First-principles data

| Crystal | Space group | Case | Functional | Result |
|---|---|---|---|---|
| Zn3PdBa4 | Pmm2, orthorhombic | neutral Va_Zn center (site 1 of 3), calculated in a cell of 32 atoms | WC | density of states within about 0.4 eV of the Fermi energy 0.804 states/eV per atom |
| Pd2MgAs | Pnma, orthorhombic | - | PET-MAD-S 1.6 (machine-learned potential) | formation energy -0.61 eV per atom |
| AuLa2Ge(1 1 0) surface | Fm-3m, cubic | 7.9 Å thick film | HISS+SOC | WF 3.17 eV |
| Bi2AuK5 | R-3m, rhombohedral | - | GGA-PBEsol | calculated largest gap near E_F 0.338 eV; calculated gap between the highest occupied and lowest unoccupied levels 0.338 eV |